DFT results

When hexagonal Cu2Co3Ho (space group P6/mmm) is calculated with PBEsol+DMFT (remark: 4f levels left out), the calculated band gap is 0.00 eV.
When orthorhombic PbSrBaF6 (space group Imm2) (+2% uniaxial deformation along [100]) is calculated with HSE03, the calculated band gap is 6.10 eV.